Calculated properties

Within GGA-PBE, the (0001) surface of hcp Cu (8.3 Å thick film) is found to have a density of electronic states g(E) within roughly 0.2 eV on either side of the Fermi level of 0.366 states/eV per atom. AgCuAu2Sn2 [Immm] was studied in PW91, where its density of electronic states g(E) within roughly 0.2 eV on either side of the Fermi level equals 0.357 states/eV per atom.